| Crystal | Symmetry | Case | Functional | Result |
|---|---|---|---|---|
| Zn2CdMgO4 | P3m1, #156 | -1.5% (0001) biaxial strain | MACE-MPA-0 (machine-learned potential) | average volume per atom 13.2 Å^3/atom |
| ferroelectric NbLiO3 | - | initial space group R3c | DFT-PBE | energy relative to the R-3 phase -17.69 meV atom⁻¹ |
| ScInN2 | P3m1 | - | DFT-PBEsol | electron effective mass m* 0.20 m_e |
| VTiN2 | R-3m, #166 | - | DFT-r2SCAN | cell parameter a 2.957 Å; c lattice constant 14.39 Å; theoretical density 5.800 g/cm3; mean nearest-neighbour distance 2.083 Å |